At the rev-vdW-DF2//r²SCAN+rVV10 level, the reaction [C3H7O]* + MoO2Cl2 → Cl* + [C3H7O]MoO2Cl at a full inhibitor layer of isopropanol (bound by iPrOH + OH* → C3H7O* + H2O; 3.6 per nm²), less one molecule per cell, on amorphous Al2O3 with 7.2 OH/nm² (1.11 nm² supercell) (remark: not checked against measurements; one patch of a glass that a learned potential made; the slab has a lower form) shows a reaction energy from the separated reactants to the adsorbed products of -0.74 eV and a reaction energy between isolated reactants and isolated products of -0.14 eV.
At the r²SCAN+rVV10//rev-vdW-DF2 level, the reaction Al(N(CH3)2)2(EtCp)* → Al(N(CH3)2)2* + (EtCp)* on Al/Co-terminated CoAl(110) (remark: this method puts whole depositions too far uphill; the slab's lower magnetic state isn't used) shows an energy change of the surface reaction, each species adsorbed on its own of 0.12 eV.
According to r²SCAN+rVV10, the reaction [CH3S]* + Ru(tmm)(CO)3 → [CH3S]Ru(tmm)(CO)2* + CO (Ru(tmm)(CO)3 = tricarbonyl(trimethylenemethane)ruthenium) at a full inhibitor layer of methanethiol (bound by MeSH → CH3S* + ½ H2; 6.1 per nm²), less one molecule per cell, on clean Cu(111) (1.48 nm² supercell) (remark: not checked against measurements; the separated products may be too high) has a reaction energy between isolated reactants and isolated products of 0.69 eV.
According to r²SCAN+rVV10, the reaction Br* + H* → HBr(g) (recombinative desorption) at neighbouring atoms of two dimers in one row (Si-Br and Ge-H) on otherwise uncovered silicon (001) surface with 2×1 periodicity (2.36 nm² surface cell) (remark: not checked against measurements; a state with two lone dangling bonds may have a lower, spin-polarized form) has an overall reaction energy, products separated of 2.42 eV.
At the r²SCAN+rVV10//rev-vdW-DF2 level, CHC(ads) → C2(ads) + H(ads) on the Ir(211) surface (remark: not checked against measurements) shows an energy change of the surface reaction, each species adsorbed on its own of 0.09 eV.
According to r²SCAN+rVV10, the etch step *AlF2 + *F → AlF3(g) (the Al is an adatom, and takes F from the terrace) on Al(111) with 0.9×10¹⁴ cm⁻² F adsorbed on the terrace (1.10 nm² surface cell) (remark: not checked against measurements) has an energy of reaction with the products at infinite separation of 0.76 eV, a reaction energy with the products still adsorbed of -0.83 eV and a ΔE_des of the gaseous product of 1.58 eV.
At the optB88-vdW//r²SCAN+rVV10 level, the reaction O-[C3H9Si]* + Hf(MeCp)2Me(OMe) → O-Hf(MeCp)2(OMe)* + [C3H9Si]Me (Hf(MeCp)2Me(OMe) = methoxo(methyl)bis(methylcyclopentadienyl)hafnium) at a full inhibitor layer of (dimethylamino)trimethylsilane (bound by SiMe3(NMe2) + H* → SiC3H9* + C2H7N; 2.8 per nm²), less one molecule per cell, on amorphous SiO2 with 4.1 OH/nm² (1.45 nm² supercell) (remark: not checked against measurements; one patch of a glass that a learned potential made; the separated products may be too high; the slab has a lower form) shows a reaction energy between isolated reactants and isolated products of -0.41 eV.
According to rev-vdW-DF2, SiClF2* → SiClF* + F* on the Si-terminated NbSi2(10-12) surface (remark: not checked against measurements) has an energy change of the surface reaction, each species adsorbed on its own of 0.26 eV.
At the r²SCAN+rVV10//rev-vdW-DF2 level, the reaction Mo(NH)(CO)2* → Mo(NH)(CO)* + CO* on Mo/N-terminated β-Mo2N(001) (remark: this method puts whole depositions too far uphill) shows an energy change of the surface reaction, each species adsorbed on its own of 0.04 eV.
According to rev-vdW-DF2//r²SCAN+rVV10, the reaction [C2H5O]* + HfCl4 → Cl* + [C2H5O]HfCl3 at a full inhibitor layer of ethanol (bound by EtOH → C2H5O* + ½ H2; 5.9 per nm²) on clean Mo(110) (1.54 nm² supercell) (remark: not checked against measurements) has a reaction energy from the separated reactants to the adsorbed products of -1.22 eV.
According to RPBE//rev-vdW-DF2, the Si3H8* + Br* -> SiH3SiH2SiH2* + HBr* step on the Si-terminated tetragonal MoSi2(112) slab (remark: not checked against measurements) has an energy change of the surface reaction, each species adsorbed on its own of 0.66 eV.
According to RPBE//rev-vdW-DF2, the cleavage of adsorbed SiCl2F into adsorbed SiCl2 and one F adatom on the Si-terminated (021) face of TiSi2 in the C49 structure (lattice constants ordered a < c < b) (remark: not checked against measurements) has an energy change of the surface reaction, each species adsorbed on its own of 0.06 eV.
At the HSE06-D3(BJ)//r²SCAN+rVV10 level, the etch step (*Si)Si(OH)3 + H2O(g) + NH3(g) → *SiH + NH3(g) + Si(OH)4(g) (H2O breaking the last Si-Si back bond, with NH3 as the proton's relay; once the site has reacted with 2 H2O) on Si(111), with one H on each top Si atom (1.15 nm² cell) (remark: not checked against measurements; may include the relief of strain in an etched pit) shows a ΔE_rxn with reactants and products at infinite separation of -1.22 eV, an energy of the adsorbed products relative to the separated reactants of -1.85 eV and a desorption energy E_des of both gas-phase products of 0.63 eV.
At the RPBE//rev-vdW-DF2 level, the breakup of surface-bound Al(CH3CH(CH2)CH3)I into AlI and CH3CH(CH2)CH3 adsorbates on aluminum-terminated gamma-TiAl(110) (remark: this method puts whole depositions too far uphill) shows an energy change of the surface reaction, each species adsorbed on its own of 0.19 eV.
At the optB88-vdW//r²SCAN+rVV10 level, the reaction O-H* + Hf(NO3)4 → O-Hf(NO3)3* + HNO3 on Mo native oxide, modeled as a-MoO3 with 4.1 OH/nm² (1.46 nm² supercell) (remark: not checked against measurements; one patch of a glass that a learned potential made) shows a reaction energy from the separated reactants to the adsorbed products of -0.85 eV.
According to r²SCAN on r²SCAN+rVV10 geometries, the reaction Si-N + H2S → Si-SH + H-N of one molecule with one Si-N bond in hydrogenated a-SiCN containing 39 atom % H (Si36N22C28H54 supercell) (for a single Si–N bond of 1.73 Å chosen as representative, the attacked Si having 2 N and 2 C nearest neighbours and the leaving N having 1 H and 2 Si, at 121° and 123° to the bond) (remark: the same calculation in r2SCAN+rVV10 missed its lab check on reaction energies; the glass is a bond-switching model; the attacked bond doesn't fully break) has a ΔE_rxn (vs. free molecule + empty glass, negative = favourable) of 1.17 eV.